1. K2Sn2S5 (C2/c): DFT-r2SCAN total magnetic moment per atom 0.00 μ_B/atom
2. Ca4Be3(SeO4)F12 (P-4m2): r²SCAN+rVV10 volume per atom 12.3 Å^3/atom
3. RbK2Sc9Te12 (C2/m): r²SCAN+rVV10 surface energy for the energetically favored orientation and termination 0.41 J/m²
4. Cs2Sc6GeTe8 (P-31m): r²SCAN+rVV10, with faces that a learned potential relaxed and DFT didn't energy of formation of a 5 nm nanocrystal based on surface slabs optimised with an ML potential instead of DFT -1.278 eV/atom
5. BiCuI4 (P4122), hydrogen in an interstitial position: r²SCAN+rVV10, against HSE06's band edges donor level below the CBM 1.12 eV, defect acceptor level above the valence band edge 1.30 eV, deepest defect level measured from the nearest band edge 1.12 eV, formation energy of interstitial H⁺ with the Fermi level at the valence band maximum 0.51 eV
6. CaTaN2 (R-3m), helium in an interstitial position: DFT-r2SCAN binding energy (BE) of one additional He atom -2.52 eV, V(host + one He atom) − V(host) 4.7 Å3, net spin moment change of the simulation cell after inserting one helium atom 0.00 μB
7. Li2TaNbO4 (Pm): HSE06 with spin-orbit coupling HSE06 direct–fundamental gap difference including SOC 0.21 eV, spin–orbit lowering of the HSE06 gap Eg 0.02 eV
8. Ir5Al8 (Pm-3m): DFT-r2SCAN volume per atom 15.7 Å^3/atom
9. VSn3 (P42/mnm): DFT-PBEsol volume per atom 22.6 Å^3/atom
10. Li2Zn5TiS8 (P-4): DFT-r2SCAN density 3.35 g/cm³, cohesive energy of the solid 3.54 eV/atom
11. Co2Ge3 (C2/c): DFT-r2SCAN (remark: the magnetic order is undecided) largest atomic magnetic moment 0.09 μB, saturation magnetisation μ_0M_s 0.02 T, absolute DOS spin polarization at EF 40 %, energetic preference for ferromagnetism over the lowest-lying alternative ordering 1 meV per magnetic atom
12. Zr3Ni6Al2 (Im-3m): DFT-r2SCAN density 7.25 g/cm³, E_compound − E_competing phases 13 meV/atom, cohesive energy of the solid 5.30 eV/atom, total density of states (TDOS) at EF 0.76 per eV per atom
13. HfNiAl (011) (Imma), spin polarization neglected: DFT-r2SCAN surface formation energy 2.19 J/m²
14. ZnH(OH) (P21): r²SCAN+rVV10 density 3.13 g/cm³, E_compound − E_competing phases 68 meV/atom, cohesive energy of the solid 3.07 eV/atom
15. CaSc2Se4 (R-3m), element: Se: r²SCAN+rVV10 surface V_Se formation energy 4.15 eV
16. Zn4TeSe3 (P3m1): r²SCAN+rVV10 density 5.45 g/cm³, E_compound − E_competing phases 28 meV/atom, cohesive energy of the solid 2.89 eV/atom
17. HfTi2Al (I4/mmm): DFT-r2SCAN density 6.97 g/cm³, cohesive energy of the solid 5.05 eV/atom, total density of states (TDOS) at EF 1.071 per eV per atom
18. cristobalite-type BAsO4 (100): DFT-r2SCAN surface formation energy 0.66 J/m²
19. SrBePF (P4/nmm): DFT-HSE06 volume per atom 16.3 Å^3/atom
20. KTl7U2O10 (P1): DFT-r2SCAN total magnetic moment per atom 0.00 μ_B/atom
21. Ni2Ga3Sb (R3m): DFT-r2SCAN formation energy -0.29 eV/atom
22. Zn3TeS2 (Cc): DFT-HSE06 volume per atom 22.7 Å^3/atom
23. NiZr8As4Te8 (R-3m): DFT-r2SCAN bulk elastic modulus 59 GPa
24. Cd7InP16 (P1): r²SCANh calculated electronic band gap Eg with SOC included 1.06 eV, density 4.13 g/cm³, E_compound − E_competing phases 46 meV/atom
25. La4PdCu2Si3HCl (R3m): DFT-r2SCAN density 5.94 g/cm³, E_compound − E_competing phases -16 meV/atom, total density of states (TDOS) at EF 0.32 per eV per atom
26. K6Ba6In5AlP12 (P21212): r²SCAN+rVV10 bulk elastic modulus 34 GPa
27. Na2P3H (P-1): DFT-HSE06 calculated band gap 1.56 eV
28. Fr2AgVSe4 (Fddd): DFT-HSE06 calculated band gap 2.00 eV
29. Ba23HgSb8(BO3)8 (Cm): HSEsol calculated band gap 0.45 eV
30. Zn3Ga10GeAs14 (11-3) (C2): DFT-r2SCAN surface formation energy 0.73 J/m²
31. ZnSnP2 (R3m): r²SCAN+rVV10 density 4.56 g/cm³, E_compound − E_competing phases 57 meV/atom, cohesive energy of the solid 3.27 eV/atom [expt.: ZnSnP2 (chalcopyrite, I-42d): density 4.53 g/cm³ (from lattice constants)]
32. GdHf6TaO16 (P1): DFT-r2SCAN (remark: the magnetic order is undecided) largest atomic magnetic moment 6.83 μB, saturation magnetisation μ_0M_s 0.29 T, energetic preference for ferromagnetism over the lowest-lying alternative ordering 0.0 meV per magnetic atom